Computed values

Crystal	Symmetry	System	Theory	Remark	Result	experiment
MgO	Fm-3m	Rh substituting for Mg, 1 in 27	DD-r2SCANH	doubtful	calculated max. energy gap near E<sub>F</sub> 4.809 eV	undoped MgO (rock salt, Fm-3m): band gap = 7.7 eV
Pb<sub>4</sub>S<sub>3</sub>Se	Pmm2, orthorhombic	-	rVV10	-	calculated max. energy gap near E<sub>F</sub> 0.363 eV; calculated E<sub>LUMO</sub> − E<sub>HOMO</sub> 0.363 eV	-